beta-lead dioxide; revPBE+D3; calculated band gap: 0.00 eV; vs lab value: optical gap 1.7 eV (β)